Simulation summary

- Si, complex of a substitutional N dopant and a substitutional Zn dopant (N_Si–Zn_Si), charge 0, spin 1/2, about Cs symmetry, nucleus: Si with 4 Si at 2.36 to 2.38 Å, 3.86 Å from the atom with the most spin, mean of 2 alike: HSE (remark: the isotropic part lacks core polarization) ²⁹Si HFC Axx (principal value of smallest magnitude) -7.04 MHz, intermediate-magnitude principal value of the ²⁹Si hyperfine tensor -7.70 MHz, silicon-29 hyperfine interaction along the principal axis of strongest coupling -21.2 MHz